{"compound": "calcium rhodium silicide CaRh3Si2", "space_group": "#191", "method": "r²SCAN", "atomic volume [Å3/atom]": 16}